{"formula": "cubic Hf4CN3", "sg": "No. 221", "case": "in the Ti4CN3 lattice", "xc": "DFT (PBEsol)", "density of states within about 0.2 eV of the Fermi level [states/eV per atom]": 0.215}
{"formula": "kotulskite (PdTe)", "sg": "P63/mmc", "case": "at 3 GPa", "xc": "DFT (PBEsol)", "density of states within about 0.2 eV of the Fermi level [states/eV per atom]": 0.461, "mean Fermi velocity [10⁵ m/s]": 6.076, "Drude plasma energy (mean over directions) [eV]": 5.984, "Drude plasma energy (in the basal plane) [eV]": 5.479, "Drude plasma energy (along c) [eV]": 6.885, "resistivity times mean free path, ρλ (mean over directions) [10⁻¹⁶ Ω m²]": 9.288}
{"formula": "YGa2", "sg": "P6/mmm", "case": "-2.25% biaxial strain in the (11-20) plane, other dimensions held", "xc": "optB86b-vdW", "remark": "doubtful: the average over energy may be far from the value at the Fermi level itself, and can even change the other way", "density of states within about 0.2 eV of the Fermi level [states/eV per atom]": 0.412}
{"formula": "Rh2P", "sg": "Fm-3m", "xc": "r2SCAN meta-GGA", "density of states within about 0.2 eV of the Fermi level [states/eV per atom]": 0.312, "mean Fermi velocity [10⁵ m/s]": 8.782}
{"formula": "cubic Cd2C", "sg": "No. 225", "xc": "r2SCAN+rVV10", "density of states within about 0.2 eV of the Fermi level [states/eV per atom]": 0.095}
{"formula": "TaWN", "sg": "P3m1", "case": "on the lattice of TaWC", "xc": "vdW-DF-cx", "density of states within about 0.2 eV of the Fermi level [states/eV per atom]": 0.597, "mean Fermi velocity [10⁵ m/s]": 6.127}
{"formula": "antiperovskite Ni3CdC", "sg": "Pm-3m", "case": "on the lattice of Ni3CdN", "xc": "DFT-LDA", "density of states within about 0.2 eV of the Fermi level [states/eV per atom]": 0.802, "largest spin moment on one atom [μB]": 0.000}
{"formula": "trigonal ordered Sn0.25Si0.75", "sg": "No. 156", "case": "in the GeSi3 lattice", "xc": "WC", "remark": "doubtful", "density of states within about 0.2 eV of the Fermi level [states/eV per atom]": 0.118}
{"formula": "MoSiC2", "sg": "P-4m2", "xc": "r2SCAN+SOC", "density of states within about 0.2 eV of the Fermi level [states/eV per atom]": 0.506}
{"formula": "Ni3Sn", "sg": "P63/mmc", "xc": "DFT (PBEsol)", "remark": "doubtful", "density of states within about 0.2 eV of the Fermi level [states/eV per atom]": 0.598}
{"formula": "tetragonal Ge2SiC", "sg": "No. 115", "case": "(001) biaxial strain, ε = -1.5%", "xc": "r2SCAN+rVV10", "density of states within about 0.2 eV of the Fermi level [states/eV per atom]": 0.048, "energy relative to the unstrained cell [meV/atom]": 5.370, "mean in-plane stress, positive in tension [GPa]": -3.559}
{"formula": "tetragonal Nb2HfN3", "sg": "No. 139", "xc": "DFT (PBE)", "density of states within about 0.2 eV of the Fermi level [states/eV per atom]": 0.406}